Computed values

r2SCAN+rVV10 run on amorphous HfO2 with 6.7 OH per nm², reaction CoCp(CO)2 → Co(C5H5)(CO)* + CO (CoCp(CO)2 = dicarbonyl(cyclopentadienyl)cobalt), 1.19 nm² cell (remark: one patch of a glass that a learned potential made; other bonds change too; the saddle may be that of another motion) finished: d_TS(Co–O) of the bond formed in the reaction = 1.96 angstrom, Co–C separation at the saddle point for the bond that breaks = 3.14 angstrom, lower limit on the imaginary-mode wavenumber at the TS = 86 1/cm, zero-point energy of the transition state less that of the separated reactants = -0.04 eV